At the PBE0 level, Ag3P11 (Cm) (-3% biaxial strain in the (001) plane) shows a calculated smallest direct gap of 2.529 eV.